Computed values

Within r²SCAN, (111) cleavage through a layer of substitutional Mo on Rh sites in Rh in Fm$\bar{3}$m (1 Mo per 4 primitive in-plane unit cells (planar density 4.0 × 10¹⁴ cm⁻²), electrically neutral cell, fracture plane between layers initially 2.19 Å apart) (remark: this method missed its lab check; r2SCAN probably overstates the clean faces' magnetism) is found to have a change in the relaxed work of separation per Mo atom (its segregation energy from the crystal to the new surface, negative if it embrittles) of 0.44 eV and a relative change in the relaxed work of separation (from the pure crystal's) of 6.2 %.